HISS run on 4H-SiC, nearest-neighbor C(Si)–Cl(C) pair, at the hexagonal C site and the quasi-cubic Si site, total magnetic moment 0 μB (charge +3) and 1 μB (charge +2), metastable state of charge +2 (remark: such values missed their lab check) finished: E_em for electron capture at q = +3 (vertical, if radiative) = 2.14 eV, vertical photoionisation energy for electron release from charge state +2 = 2.97 eV, classical (Franck-Condon) emission energy for radiative hole capture at charge +2 = 0.71 eV, optical ionization energy (vertical) for hole detrapping from charge +3 = 1.54 eV
r2SCAN run on Mo (Im-3m, #229), decohesion at a (100) layer of sulfur atoms substituting for molybdenum, S at the cleaved surface after relaxation, S areal density 2.52 nm⁻², i.e. 1 per 4 in-plane primitive cells, uncharged cell, interlayer spacing 1.58 Å at the cut (remark: r2SCAN probably overstates the clean faces' magnetism) finished: Bader charge on S = -0.99 e, shortest sulfur-molybdenum distance = 2.554 angstrom, height h_S above the highest host surface atom = -0.14 angstrom
r2SCAN run on amorphous indium zinc oxide with an atomic In:Zn ratio of 1:2, 10 non-hydroxyl O atoms (those within 4 Å of the defect) at interstitial H (charge -1; as a hydroxyl; nearest metals Zn at 2.5 Å, Zn at 2.6 Å, Zn at 2.7 Å, Zn at 2.8 Å and Zn at 2.9 Å) (remark: not checked against measurements; a learned potential made the glass; it may ionize in a larger cell; metals trap two of the electrons, and in HSE06 such forms are almost never as stable as charge +1; includes a lasting rearrangement of the glass; without the cell's charged background, about 0.2 eV higher per unit of positive charge) finished: average O 1s XPS binding-energy shift (initial-state approximation, referenced to the same atoms without the defect) = 0.02 eV
r2SCAN on r2SCAN+rVV10 geometries run on OH-terminated α-Al2O3(1-102) with terminal and bridging OH densities of 4.1 and 4.1 nm⁻², respectively, C atom (in C5H7O2; bonded to O and 2 C; one of 2 alike) of reacted acetylacetone (enol) (split into C5H7O2 (on Al) and H (on O)), θ = 0.82 nm⁻² (remark: other products may be lower) finished: ground-state q_Bader(C) = 0.80 e, Bader charge of C with the core hole (hole charge included) = -0.32 e, number of electrons gained by the adsorbate on core-hole formation from Bader analysis, which overestimates the charge transfer = 0.23, range of initial-state C 1s core-level shifts among like atoms (max − min) = 0.24 eV
PBEsol (partly with r2SCAN force constants) + T-matrix and Boltzmann transport run on ZB InP, Sr(In) center, q = -1, n_def = 1 × 10²⁰ cm⁻³, no scattering by free carriers (remark: the same calculation in r2SCAN missed its lab check on dopants that give free carriers) finished: lattice thermal conductivity at 300 K with defect scattering from the mass difference only = 43.7 W/m·K
HSE06 run on O interstitial near the amorphous HfO2/amorphous InGaZnO4 interface, 0.7 Å into the amorphous InGaZnO4 layer from interface #2, charge-+1 geometry bonded to 1 Hf + 1 In + 1 O, charge--2 geometry bonded to 2 Hf + 1 In (remark: one site in one model; this method missed its lab check) finished: trap energy E_T − E_V for the +1/0 transition, with respect to the a-InGaZnO4 valence band = 1.61 eV, (+1/0) charge transition level below the CBM of amorphous InGaZnO4 = 1.01 eV, trap energy E_T − E_V for the +1/0 transition, with respect to the a-HfO2 valence band = 1.08 eV, (+1/0) charge transition level below the CBM of amorphous HfO2 = 4.47 eV
HSE06 run on wurtzite GaN (P6_3mc, #186), nearest-neighbor As(N)–Li(Ga) pair, charge -1, spin 1/2, about C3v symmetry, nucleus: Ga with 4 N at 1.96 to 1.97 Å, 3.49 Å from the atom with the most spin (remark: the isotropic part lacks core polarization) finished: ⁶⁹Ga A-tensor eigenvalue of least magnitude = -2.25 MHz, intermediate-magnitude principal value of the ⁶⁹Ga hyperfine tensor = -3.15 MHz, gallium-69 hyperfine parameter along the principal axis of strongest coupling = -3.15 MHz
ωB97M-V/SMD//B3LYP-D4 run on hydrolytic Si–Cl bond cleavage by aqueous acid (H3O⁺) in the Si(SiH3)3–Cl cluster model of halogen-etched Si, direct path (no adduct), 1 extra explicit water, 1 M etchant (remark: this method missed its lab check; the change with temperature is unreliable; rough, as its top isn't a saddle; with so few waters the barrier may be far off) finished: Gibbs free energy barrier at 80 °C (largest rise from the reactants or any preceding minimum) = 124.4 kJ/mol, log10 of the Eyring rate constant per bond (s⁻¹) at 80 °C and 1 M etchant = -5.5, Gibbs free energy barrier at 160 °C (largest rise from the reactants or any preceding minimum) = 136.6 kJ/mol, log10 of the Eyring rate constant per bond (s⁻¹) at 160 °C and 1 M etchant = -3.5